Computed values

iridium oxide (P42/mnm, no. 136), interstitial N atom (N_i), N on the O site with the host atom pushed off it, p(NH3) = p(H2) = 1 bar, assuming no compound formation by r2SCAN (remark: not checked against measurements) => log₁₀ solubility of N (N/host atomic ratio) at 100 °C -63.0, log₁₀ solubility of N (N/host atomic ratio) at 400 °C -34.4, log₁₀ solubility of N (N/host atomic ratio) at 800 °C -21.0
titanium diboride (P6/mmm, no. 191), interstitial N atom (N_i), in 1 bar NH3 + 1 bar H2, provided no compound precipitates by r2SCAN (remark: not checked against measurements) => log₁₀ solubility of N (N/host atomic ratio) at 100 °C -70.8, log₁₀ solubility of N (N/host atomic ratio) at 400 °C -38.6, log₁₀ solubility of N (N/host atomic ratio) at 800 °C -23.4